Li3AgF6 [R3]
functional: SevenNet-0 (machine-learned potential)
lowest ω<sub>opt</sub>(Γ) (< 0 if imaginary): 112.8 cm⁻¹

Sr<sub>4</sub>CaCd [P4/mmm, #123]
functional: DFT-PBEsol
lowest ω<sub>opt</sub>(Γ) (< 0 if imaginary): 39.82 cm⁻¹

FeCo<sub>2</sub>Ni [I-4m2, #119]
functional: DFT-PBEsol
lowest ω<sub>opt</sub>(Γ) (< 0 if imaginary): 209.7 cm⁻¹

MnFe3Co3Pt [P4mm]
functional: DFT-PBEsol
remark: not the ground state
lowest ω<sub>opt</sub>(Γ) (< 0 if imaginary): 111.5 cm⁻¹